Calculated properties

When an inhibitor layer of diethyl disulfide (bound by Et2S2 → Et2S2*) on amorphous HfO2 with 6.7 OH per nm² (1.19 nm² cell) is calculated with rev-vdW-DF2//r2SCAN+rVV10 (remark: r2SCAN+rVV10 missed its lab check on layers' densities and losses; one more molecule would fit; one patch of a glass that a learned potential made; this layer may not form), the reaction energy per added molecule (from 0 to 0.8 per nm²) is -1.08 eV and the reaction energy per added molecule (from 0.8 to 1.7 per nm²) is -0.52 eV. We ran PBE0-D3(BJ) on the gas-phase reaction V(nPr)4 → V(nPr)3 + nPr and found that its V-C distance to the leaving ligand in the reactant is 2.011 Å, its total Wiberg-Mayer bond order to the leaving ligand is 0.86, its relaxed force constant of the bond that breaks is 190 N/m, its Bader charge on the leaving ligand in the reactant is -0.42 e and its electronic dissociation energy to unrelaxed fragments is 264 kJ/mol. We ran r2SCAN+rVV10 on an unsupported 5-cation-layer Hf0.5Zr0.5O2 (-111) slab cleaved from the monoclinic P21/c phase (Hf and Zr in alternate planes, with 2 × (O replaced by 2 F) on each face per 44 Å² cell) (remark: not checked against measurements; the k-mesh can miss a band edge) and found that its electron affinity (from the bulk band edge, face with the higher vacuum level) is 4.87 eV and its electron affinity (from the bulk band edge, face with the lower vacuum level) is 4.00 eV. When a C atom (bonded to 3 H and Si; one of 3 alike) of intact adsorbed trimethyl(pyrrolidino)silane on dried a-SiO2 slab with a free OH coverage of 1.4 nm⁻² and strained Si exposed at the surface (coverage 0.69 per nm²) is calculated with HSE06 ΔSCF on r2SCAN+rVV10 geometries (remark: its lab check passed, but had no case like this; one small patch, and a learned potential made the glass; the surface is metastable, as it has a lower form), the core-level C 1s binding energy (from the vacuum level of the adsorbate-free surface, calibrated to one measured line) is 290.44 eV. We ran r2SCAN-D4//ωB97X-D3(BJ) on the gas-phase ligand exchange Si(OCH3)4 + Si2H6 → SiH(OCH3)3 + CH3OSiH2SiH3 (remark: not checked against measurements) and found that its activation enthalpy at 298 K (from separated reactants, singlet path) is 102.9 kJ/mol. When the reaction Hf(NMe2)4 → Hf(NMe2)3* + NMe2* (Hf(NMe2)4 = tetrakis(dimethylamido)hafnium) at a full inhibitor layer of trichloro(propyl)silane (bound by Si(nPr)Cl3 → SiC3H7* + 3 Cl*; 1.3 per nm²) on pristine W(110) (1.48 nm² cell) is calculated with r2SCAN+rVV10 (remark: not checked against measurements; the inhibitors move aside, over an unknown barrier), the reaction energy (from the separated reactants to the adsorbed products) is -1.98 eV. We ran r2SCAN+rVV10 on Cr-doped wurtzite AlN with Cr on 33.3% of cation sites (stress-free, one quasi-random Al32Cr16N48 cell) and found that its effective coordination number of Al is 4.0, its mean bond length of Al is 1.887 Å, its effective coordination number of Cr is 4.0, its mean bond length of Cr is 1.958 Å, its effective coordination number of N is 3.9 and its mean bond length of N is 1.907 Å. We ran DFT-r2SCAN on an O atom (bonded to 1 In and 3 Zn; 3.35 Å from the defect) at an O vacancy holding two H (charge +2; as one H on metal and a hydroxyl; the missing O was bonded to 2 In and 1 Zn; nearest metals In at 2.1 Å, In at 2.1 Å, Zn at 2.6 Å, Zn at 3.6 Å and Zn at 3.6 Å) in low-density amorphous structure of InGaZnO4 at 5.53 grams per cubic centimetre (remark: such values missed their lab check; a learned potential made the glass; the sign means little, as η is near 1) and found that its quadrupole coupling C_Q of ¹⁷O is 2.77 MHz and its field-gradient asymmetry η is 0.98. We ran rev-vdW-DF2//r2SCAN+rVV10 on the reaction C6H11* + H2 → C6H12 + H* at a full inhibitor layer of 3-hexyne (bound by hexyne + H* → C6H11*; 3.0 per nm²) on hydroxylated m-ZrO2(-111) surface (4.5 bridging OH/nm²) (1.33 nm² cell) (remark: r2SCAN+rVV10 missed its lab check on layers' densities and losses; the adsorbed and transition states count from slightly different forms of the surface; the reference surface relaxed to a lower form) and found that its activation barrier (from the adsorbed state) is 2.56 eV. We ran RPBE on rescaled r2SCAN geometries on an unsupported (010) film with a thickness of 0.17 nm, made of NiSi (Pnma) (1 atomic layer, 300 K, current along [100]) (remark: not checked against measurements; as cut, the layer is separate chains rather than a bonded sheet; partly reconstructed from the ideal cut) and found that its ballistic conductance per width (Fermi level shifted by -0.2 eV) is 2.95 G₀/nm, its ballistic conductance per width (Fermi level shifted by -0.1 eV) is 2.30 G₀/nm, its ballistic conductance per width (Fermi level shifted by +0.1 eV) is 1.16 G₀/nm and its ballistic conductance per width (Fermi level shifted by +0.2 eV) is 1.44 G₀/nm. We ran DFT-PBEsol on IrO2 (P42/mnm) and found that its lattice constant a is 4.4723 Å and its lattice constant c is 3.1538 Å. Experimentally, it has a = 4.505, c = 3.159 Å (rutile). We ran r2SCAN+rVV10 on a surface Mo atom (bonded to 10 Mo, and to 2 C of the adsorbate; level with the adsorbate-free surface's top heavy atom) beside the adsorbed product of the step W(CO)6 → W(CO)5* + CO* on bare Mo(110) (coverage 0.89 per nm²) (remark: the product may have lower forms) and found that its shortest bond length Mo-Mo is 2.65 Å, its longest bond length Mo-Mo is 3.34 Å, its shortest bond length Mo-C (to the adsorbate) is 2.10 Å and its longest bond length Mo-C (to the adsorbate) is 2.37 Å.